formula; system; theory; remark; thermodynamic energy threshold E_thr at 0 K [eV]
the gas-phase dissociative ionization e⁻ + Rh(EtCp)(C2H4) → Rh(C2H4) + EtCp⁺ + 2 e⁻; -; r2SCAN-D4//ωB97X-D3(BJ); "not checked against measurements; a ground state's spin is unsure"; 11.05
gas-phase dissociative ionization e⁻ + Ta(NtBu)(NEt2)2 → Ta(NtBu)(NEt2) + NEt2⁺ (rearranged) + 2 e⁻; -; PBE0-D3(BJ)//ωB97X-D3(BJ); not checked against measurements; 9.10
the gas-phase dissociative electron attachment e⁻ + SiOF2 → SiOF + F⁻; -; B2GP-PLYP-D3(BJ)//ωB97X-D3(BJ); not checked against measurements; 2.77
dipolar dissociation (DD) channel e⁻ + RuCl(CO)3 → Cl⁻ + [Ru(CO)3]⁺ + e⁻ (gas phase); -; B2GP-PLYP-D3(BJ)//ωB97X-D3(BJ); not checked against measurements; 7.52
gas-phase dissociative ionization e⁻ + SnMe(NH2)3 → SnMe(NH2)2⁺ + NH2 + 2 e⁻; -; CCSD(T)//ωB97X-D3(BJ); not checked against measurements; 9.55
the gas-phase dissociative electron attachment e⁻ + As(OH) → As⁻ + OH; -; r2SCAN-D4//ωB97X-D3(BJ); not checked against measurements; 2.40
gas-phase ion-pair formation e⁻ + iBu → iPr⁺ + CH2⁻ + e⁻; parent molecule: isobutyl radical; ωB97M-V//ωB97X-D3(BJ); not checked against measurements; 10.68
gas-phase dissociative ionization e⁻ + IrMeF2 → IrF2⁺ + CH3 + 2 e⁻; -; CCSD(T)//ωB97X-D3(BJ); not checked against measurements; 13.07
gas-phase dissociative electron attachment e⁻ + MoCpBr → MoCp⁻ + Br; -; CCSD(T)//ωB97X-D3(BJ); not checked against measurements; 3.67
gas-phase dissociative ionization e⁻ + MgCl(OMe) → Mg(OMe) + Cl⁺ + 2 e⁻; -; CCSD(T)//ωB97X-D3(BJ); not checked against measurements; 17.70
the gas-phase dissociative ionization e⁻ + CF3OH → CF3 + OH⁺ + 2 e⁻; parent molecule: trifluoromethanol; PBE0-D3(BJ)//ωB97X-D3(BJ); -; 17.67
gas-phase dissociative ionization e⁻ + SnH2Me2 → SnHMe2⁺ + H + 2 e⁻; -; r2SCAN-D4//ωB97X-D3(BJ); not checked against measurements; 9.89
TaBr⁺ + O + 2e⁻ channel in electron ionization of gaseous TaOBr; -; B2GP-PLYP-D3(BJ)//ωB97X-D3(BJ); "not checked against measurements; a ground state's spin is unsure"; 15.48
gas-phase electron-impact dissociative ionization CF2Br + e⁻ → Br⁺ + CF2 + 2e⁻; -; r2SCAN-D4//ωB97X-D3(BJ); not checked against measurements; 13.64
gas-phase electron-impact dissociative ionization e + Ir(SiH3)(CO) → Ir(CO)⁺ + SiH3 + 2e; -; PBE0-D3(BJ)//ωB97X-D3(BJ); "not checked against measurements; includes a large, rough spin-orbit shift"; 11.38
gas-phase dissociative ionization e⁻ + BEt2Cl → BEt2⁺ + Cl + 2 e⁻; -; CCSD(T)//ωB97X-D3(BJ); not checked against measurements; 11.28
gas-phase dissociative electron attachment e⁻ + HfF4(OMe2) → HfF3(OMe2)⁻ + F; -; r2SCAN-D4//ωB97X-D3(BJ); not checked against measurements; 6.53
gas-phase dissociative electron attachment e⁻ + AlMe(OSiH3) → AlMe + SiH3O⁻; -; CCSD(T)//ωB97X-D3(BJ); not checked against measurements; 1.03
loss of F⁻ from WSF3 on gas-phase electron attachment to leave neutral WSF2; -; r2SCAN-D4//ωB97X-D3(BJ); not checked against measurements; 1.86
gas-phase ion-pair formation e⁻ + SnHEt → SnEt⁺ + H⁻ + e⁻; -; ωB97M-V//ωB97X-D3(BJ); not checked against measurements; 8.51
CCl2Br⁺ + F + 2e⁻ channel in electron ionization of gaseous CFCl2Br; -; r2SCAN-D4//ωB97X-D3(BJ); -; 12.29
electron-attachment-induced CF3 loss from gas-phase C2F5CN giving CF2CN⁻; parent molecule: pentafluoropropionitrile; ωB97M-V//ωB97X-D3(BJ); not checked against measurements; 1.75
GaFCl⁺ + F + 2e⁻ channel in electron ionization of gaseous GaF2Cl; -; r2SCAN-D4//ωB97X-D3(BJ); not checked against measurements; 13.85
AsF3⁺ + F + 2e⁻ channel in electron ionization of gaseous AsF4; -; r2SCAN-D4//ωB97X-D3(BJ); not checked against measurements; 13.83